First-principles data

Calculations on the Ta_W–W_Ta double antisite in TaW7 (space group R-3m, No. 166) (charge: 0) with r2SCAN yield an energy to exchange two nearby atoms of -0.03 eV.